Simulation summary

## ionization of HSO3⁻ to its conjugate base SO3²⁻ and H⁺ in aqueous solution, ligand, in any protonation state: sulfite
ωB97M-V/C-PCM//B3LYP-D4 with no outer waters and a literature proton hydration energy results
remark: the same calculation in ωB97M-V/SMD missed its lab check
−log Ka at 25 °C: 17.7